First-principles data

Li$_2$RbSbBr$_6$ (R$\bar{3}$); DFT-PBEsol; formation energy -1.36 eV per atom
InSbS$_3$ (C2/m); PET-MAD-S 1.6+D3(BJ) (machine-learned potential); formation energy -0.54 eV per atom
CsKO2 (C2/c); DFT (r2SCAN); formation energy -1.13 eV per atom
PbAg$_2$SiTe$_4$ (I$\bar{4}$2m); DFT (r2SCAN); formation energy -0.16 eV per atom